Simulation summary

Within DFT-r2SCAN, SnPdF6 (P-31c) (at 300 kelvin) is found to have a median mean free path (MFP) of heat-conducting phonons of 22 nm, a median vg (heat carriers) of 2.0 km/s and a τ_median of heat-conducting phonons of 11 ps.